Computed values

HSE06 predicts that an added Cl atom (bonded to 2 Al at 2.36 to 2.42 Å with an angle of 109°; 0.3 Å into the amorphous Al2O3 from the interface) at an O vacancy with added 2 Cl (charge 0; 0.4 Å into the amorphous InGaZnO4 from the interface) in a stack of a-Al2O3/a-InGaZnO4 stack (remark: one small model of the interface; includes a wider rearrangement of the stack) has a ground-state IAO charge of Cl of -0.17 e.